## HfAu4 in I4/m
DFT (r2SCAN) results
mass per unit volume: 18.01 g/cc
decomposition energy (negative if stable): 11 meV per atom
crystal binding energy relative to isolated atoms: 4.43 eV per atom
total DOS at the Fermi energy: 0.23 per eV per atom

## ScTiIr5P2 (scandium titanium iridium phosphide) in P4/mmm
DFT (PBEsol) results
atomic volume: 14.4 Å³/atom

## Na-Pd-Sn compound Na2PdSn2 in I41/amd
r2SCAN, for the best-conducting or the mean polarisation results
energy ħω_pl of the lowest plasma resonance (highest-conductivity or mean polarisation): 11.77 eV

## BrF4Rb in I4/mcm
G₀W₀@r2SCAN (with r2SCAN's spin-orbit coupling added) results
calculated spin-orbit-corrected G0W0 minimum direct gap: 7.75 eV
calculated difference between the direct and fundamental band gaps (G0W0+SOC): 0.09 eV